First-principles data

According to ωB97M-V/C-PCM//B3LYP-D4, the H2NCH2CH2NH2-assisted aqueous reaction Si(OH)3-NHSiH3 + H2O (Si–N cleavage, silicon nitride cluster model) (3 extra explicit H2O, [etchant] = 1 M, associative pathway) (remark: this method missed its lab check; the change with temperature is unreliable; ωB97M-V's Si-N barriers are far below those from measured etch rates) has a log10 k (Eyring, per bond, k in s⁻¹, 80 °C, 1 M etchant) of 1.1.
According to ωB97M-V/C-PCM//B3LYP-D4, the cleavage of the Sc–N bond by H3PO4 in water for the Sc(OH)2(H2O)-NHSc(OH)2(H2O) cluster model of ScN (3 additional explicit waters, etchant concentration 1 mol/L, via initial coordination of the entering group to the metal) (remark: this method missed its lab check; the change with temperature is unreliable; rough, as its top isn't a saddle; the metal has fewer neighbors than in many solids, so may react far more easily than its film; the metal may hold too few waters; ωB97M-V's barriers on metals are below measured ones; forms with a further bridge, which can be much lower, were left out) has a log10 k (Eyring, per bond, k in s⁻¹, 80 °C, 1 M etchant) of 3.4 and a log10 k (Eyring, per bond, k in s⁻¹, 160 °C, 1 M etchant) of 4.9.
According to r²SCAN-D4/SMD//B3LYP-D4, the cleavage of the Si–N bond of the silicon nitride cluster model Si(NH2)3-NH2 by HCl in aqueous solution (adduct-free direct pathway, 1 M etchant as a preformed complex, 3 added explicit waters) (remark: this method missed its lab check; the change with temperature is unreliable; a lower path may exist; ωB97M-V's Si-N barriers are far below those from measured etch rates) has a log10 of the Eyring rate constant per bond (s⁻¹) at 80 °C and 1 M preassociated etchant of 4.9.
At the LC-ωPBE-D3(BJ)/SMD//B3LYP-D4 level, HF2⁻-mediated Si–N bond scission in the SiCN model cluster Si(CH3)(OH)2-NHSiH3 in water (3 extra explicit H2O, [etchant] = 1 M, associative pathway) (remark: this method missed its lab check; the change with temperature is unreliable; ωB97M-V's Si-N barriers are far below those from measured etch rates) shows a log10 k (Eyring, per bond, k in s⁻¹, 80 °C, 1 M etchant) of 1.5.
According to LC-ωPBE-D3(BJ)/SMD//B3LYP-D4, the aqueous cleavage of the Si-Si bond of SiH2(OH)-Si(OH)3 (a cluster model of silicon) by F⁻ (3 further explicit waters, etchant at 1 mol/L, associative path) (remark: this method missed its lab check; the change with temperature is unreliable) has a log10 k (Eyring, per bond, k in s⁻¹, 80 °C, 1 M etchant) of -3.6.
According to PBE0-D3(BJ)/SMD//B3LYP-D4, the aqueous cleavage of the B-O bond of B(OH)2-OSi(OH)3 (a cluster model of borosilicate glass) by NH2OH (by its O) (3 further explicit waters, etchant at 1 mol/L, associative path) (remark: this method missed its lab check; the change with temperature is unreliable) has a log10 k (Eyring, per bond, k in s⁻¹, 80 °C, 1 M etchant) of 3.9.
At the r²SCAN-D4/SMD//B3LYP-D4 level, the aqueous cleavage of the Si-O bond of Si(OSiH3)2F-OSiH3 (a cluster model of SiO2) by water (helped by ethylenediamine) (3 further explicit waters, etchant at 1 mol/L, associative path) (remark: this method missed its lab check; the change with temperature is unreliable) shows a log10 k (Eyring, per bond, k in s⁻¹, 80 °C, 1 M etchant) of 5.2.
At the LC-ωPBE-D3(BJ)/SMD//B3LYP-D4 level, Si(CH3)3–CH3 + HF2⁻(aq) (Si–C cleavage, low-k SiCOH cluster model) (3 additional explicit water molecules, 1 M etchant, direct pathway without adduct formation) (remark: this method missed its lab check; the change with temperature is unreliable; B3LYP-D4 and ωB97M-V disagree, so the saddle may be misplaced) shows a log10 k (Eyring, per bond, k in s⁻¹, 80 °C, 1 M etchant) of -15.9.